First-principles data

An O atom (bonded to 1 In, 2 Ga and 1 Zn; 3.43 Å from the defect) at an O vacancy holding one H (charge -1; as H on metal; the missing O was bonded to 1 In, 1 Ga and 2 Zn; nearest metals Zn at 1.6 Å, Zn at 1.9 Å, Ga at 2.2 Å, In at 2.6 Å and Ga at 3.0 Å) in amorphous phase of InGaZnO4 (3 K/ps quench) was studied in r2SCAN (remark: not checked against measurements; a learned potential made the glass; metals trap two of the electrons, and in HSE06 such forms are almost never as stable as charge +1; without the cell's charged background, about 0.2 eV higher per unit of positive charge; with the core hole its sign may differ), where its ΔEB(O 1s, initial state) with respect to the pristine-film O average equals 0.52 eV and its defect-induced initial-state shift in the O 1s binding energy of the same atom equals 0.06 eV.
An O atom (bonded to 1 In, 1 Ga and 2 Zn; 3.47 Å from the defect) at interstitial H (charge -1; as a hydroxyl; nearest metals Zn at 2.3 Å, Zn at 2.3 Å, Zn at 2.5 Å, In at 2.7 Å and In at 3.1 Å) in amorphous InGaZnO_x (In/Ga/Zn molar ratio 4/2/3) was studied in r2SCAN (remark: not checked against measurements; a learned potential made the glass; it may ionize in a larger cell; metals trap two of the electrons, and in HSE06 such forms are almost never as stable as charge +1; without the cell's charged background, about 0.2 eV higher per unit of positive charge; with the core hole its sign may differ), where its ΔEB(O 1s, initial state) with respect to the pristine-film O average equals 0.81 eV and its defect-induced initial-state shift in the O 1s binding energy of the same atom equals -0.08 eV.
An O atom (bonded to 2 In and 1 Ga; 2.81 Å from the defect) at interstitial H (charge +1; as a hydroxyl; nearest metals Ga at 2.5 Å, In at 2.6 Å, In at 2.6 Å, Zn at 2.8 Å and In at 2.9 Å) in amorphous InGaZnO_x (In/Ga/Zn molar ratio 2/1/1) was studied in r2SCAN (remark: not checked against measurements; a learned potential made the glass; without the cell's charged background, about 0.2 eV higher per unit of positive charge; with the core hole its sign may differ), where its ΔEB(O 1s, initial state) with respect to the pristine-film O average equals 0.07 eV and its defect-induced initial-state shift in the O 1s binding energy of the same atom equals 0.27 eV.
Within r2SCAN, an O atom (bonded to 2 In and 1 Ga; 3.18 Å from the defect) at interstitial H (charge -1; as H on metal; nearest metals Ga at 1.8 Å, In at 2.0 Å, In at 2.7 Å, In at 3.0 Å and Ga at 3.0 Å) in amorphous In-Ga-Zn oxide (In:Ga:Zn = 2:2:1) (remark: not checked against measurements; a learned potential made the glass; usually not the lowest form at this charge; without the cell's charged background, about 0.2 eV higher per unit of positive charge; with the core hole its sign may differ) is found to have a ΔEB(O 1s, initial state) with respect to the pristine-film O average of -0.21 eV and a defect-induced initial-state shift in the O 1s binding energy of the same atom of 0.13 eV.
The model's only O atom bonded to one Al, one Ga and one In in the amorphous InGaZn4O7 in a stack of amorphous Al2O3 film on amorphous InGaZn4O7 was studied in PBEsol on HSE06 geometries (remark: atoms' shifts narrowly missed their lab check; one small model of the interface), where its initial-state O 1s BE shift vs. the mean BE inside a-InGaZn4O7 equals -0.24 eV.
Within r2SCAN, an O atom (bonded to 4 In; 3.29 Å from the defect) at interstitial H (charge -1; as a hydroxyl; nearest metals In at 2.7 Å, In at 2.8 Å, In at 2.9 Å, In at 3.0 Å and In at 3.1 Å) in In2O3 in the amorphous phase (remark: not checked against measurements; a learned potential made the glass; it may ionize in a larger cell; metals trap two of the electrons, and in HSE06 such forms are almost never as stable as charge +1; without the cell's charged background, about 0.2 eV higher per unit of positive charge; with the core hole its sign may differ) is found to have a ΔEB(O 1s, initial state) with respect to the pristine-film O average of 0.59 eV and a defect-induced initial-state shift in the O 1s binding energy of the same atom of -0.12 eV.
An O atom (bonded to 1 Ga and 2 Zn; 3.64 Å from the defect) at interstitial H (charge +1; as a hydroxyl; nearest metals Ga at 2.4 Å, Zn at 2.5 Å, Zn at 2.6 Å, Ga at 2.8 Å and Zn at 3.1 Å) in amorphous Ga-Zn oxide (Ga:Zn = 1:2) was studied in r2SCAN (remark: not checked against measurements; a learned potential made the glass; without the cell's charged background, about 0.2 eV higher per unit of positive charge; with the core hole its sign may differ), where its ΔEB(O 1s, initial state) with respect to the pristine-film O average equals -0.24 eV and its defect-induced initial-state shift in the O 1s binding energy of the same atom equals 0.15 eV.
An O atom (bonded to 2 Ga and 1 Zn; to 1 Ga and 2 Zn without the defect; 3.24 Å from the defect) at an O vacancy (charge +2; the missing O was bonded to 2 In and 2 Zn; nearest metals Zn at 2.0 Å, In at 2.4 Å, In at 2.4 Å, Zn at 3.0 Å and Ga at 3.4 Å) in amorphous InGaZnO_x (In/Ga/Zn molar ratio 1/1/2) was studied in r2SCAN (remark: not checked against measurements; a learned potential made the glass; includes a lasting rearrangement of the glass; without the cell's charged background, about 0.2 eV higher per unit of positive charge; with the core hole its sign may differ), where its ΔEB(O 1s, initial state) with respect to the pristine-film O average equals 0.12 eV and its defect-induced initial-state shift in the O 1s binding energy of the same atom equals 0.78 eV.
An O atom (bonded to 2 Ga and 1 Zn; 3.28 Å from the defect) at an O vacancy holding one H (charge -1; as H on metal; the missing O was bonded to 2 Ga and 1 Zn; nearest metals Ga at 1.2 Å, Ga at 1.8 Å, Zn at 2.5 Å, Ga at 3.3 Å and Ga at 3.3 Å) in amorphous Ga-Zn-O with Ga:Zn = 5:1 was studied in r2SCAN (remark: not checked against measurements; a learned potential made the glass; metals trap two of the electrons, and in HSE06 such forms are almost never as stable as charge +1; without the cell's charged background, about 0.2 eV higher per unit of positive charge; with the core hole its sign may differ), where its ΔEB(O 1s, initial state) with respect to the pristine-film O average equals 0.17 eV and its defect-induced initial-state shift in the O 1s binding energy of the same atom equals -0.03 eV.
Within r2SCAN, an O atom (bonded to 1 In, 2 Ga and 1 Zn; to 2 In and 1 Ga without the defect; 2.12 Å from the defect) at an O vacancy holding one H (charge -1; as H on metal; the missing O was bonded to 2 Ga and 1 Zn; nearest metals Zn at 1.9 Å, Ga at 2.0 Å, Ga at 2.7 Å, Ga at 3.2 Å and In at 3.4 Å) in amorphous InGaZnO_x (In/Ga/Zn molar ratio 1/3/2) (remark: not checked against measurements; a learned potential made the glass; metals trap two of the electrons, and in HSE06 such forms are almost never as stable as charge +1; without the cell's charged background, about 0.2 eV higher per unit of positive charge; with the core hole its sign may differ) is found to have a ΔEB(O 1s, initial state) with respect to the pristine-film O average of 0.16 eV and a defect-induced initial-state shift in the O 1s binding energy of the same atom of -0.03 eV.
Within r2SCAN, an O atom (bonded to 3 In and 1 Zn; 3.09 Å from the defect) at an O vacancy holding two H (charge 0; as two H on metals; the missing O was bonded to 3 In; nearest metals In at 2.0 Å, In at 2.2 Å, In at 2.5 Å, Zn at 2.6 Å and In at 3.6 Å) in amorphous InGaZnO_x (In/Ga/Zn molar ratio 3/1/1) (remark: not checked against measurements; a learned potential made the glass; with the core hole its sign may differ) is found to have a ΔEB(O 1s, initial state) with respect to the pristine-film O average of -0.75 eV and a defect-induced initial-state shift in the O 1s binding energy of the same atom of -0.01 eV.
Within r2SCAN, an O atom (bonded to 2 In and 1 Ga; 3.23 Å from the defect) at an O vacancy (charge 0; the missing O was bonded to 2 In and 1 Ga; nearest metals Ga at 1.8 Å, In at 2.1 Å, In at 2.6 Å, In at 3.1 Å and In at 3.2 Å) in amorphous InGaZnO_x (In/Ga/Zn molar ratio 10/1/1) (remark: not checked against measurements; a learned potential made the glass; it may ionize in a larger cell; with the core hole its sign may differ) is found to have a ΔEB(O 1s, initial state) with respect to the pristine-film O average of -0.17 eV and a defect-induced initial-state shift in the O 1s binding energy of the same atom of -0.06 eV.